Task: estimate the r²SCAN result for Li8Ti3TaN8 (space group P-3m1, No. 164).
Answer: bulk modulus B 140 GPa

Task: estimate the r²SCAN result for K2Na2ScIn3O8 (space group R-3m, No. 166).
Answer: bulk modulus B 104 GPa

Task: estimate the GGA-PBEsol result for Zr6NbN7 (space group R-3, No. 148).
Answer: bulk modulus B 277 GPa

Q: What does r2SCAN+U give for Cr4O5S (space group P321, No. 150)?
A: The bulk modulus B is 196 GPa.

Task: estimate the r²SCAN result for MnBeB3 (space group P21/m, No. 11).
Answer: bulk modulus B 244 GPa

Q: What does r²SCAN give for Sr2YbMgSi2O8 (space group P21/c, No. 14)?
A: The bulk modulus B is 110 GPa.

Task: estimate the r2SCAN+rVV10 result for Cu2HgSnTe3S (space group Cm, No. 8).
Answer: bulk modulus B 56 GPa

Task: estimate the r²SCAN result for TiVFe4Si2 (space group R-3m, No. 166) (nonmagnetic calculation).
Answer: bulk modulus B 261 GPa